Simulation summary

crystal & space group & functional & remark & result \\
\hline
Nb$_2$NiAl$_3$ & P6$_3$/mmc, #194 & vdW-DF-cx & - & computed electronic band gap 0.0 eV \\
Mg$_2$CdZnS$_4$ & P3m1, #156 & DFT (r2SCAN) & - & average volume per atom 23 Å^3/atom \\
Ti$_4$GaIn & P$\bar{6}$m2, #187 & PET-MAD-S 1.6 (machine-learned potential) & - & average volume per atom 17 Å^3/atom \\
TiNiCuAl & F-43m & hybrid DFT (HSE06) & - & average volume per atom 13 Å^3/atom \\
Ga$_3$P$_3$Te$_4$Se$_2$ & P$\bar{1}$, #2 & PET-OMAD-S (machine-learned potential) & - & average volume per atom 22 Å^3/atom \\
Pt$_3$Ni$_2$Ag & P4/mmm, #123 & DFT (LDA) & doubtful & average volume per atom 13 Å^3/atom \\
AgAlGeO4 & I-4 & PET-OMAD-S (machine-learned potential) & - & shear modulus (VRH average) 24.29 GPa; Young's modulus (Voigt–Reuss–Hill average) 65.83 GPa; second-order elastic constant C$_{11}$ 108.7 GPa; second-order elastic constant C$_{12}$ 56.30 GPa; second-order elastic constant C$_{13}$ 65.45 GPa; second-order elastic constant C$_{33}$ 89.80 GPa \\
SnSi7C2Ge6 & Imm2 & SG4 & - & average volume per atom 18 Å^3/atom \\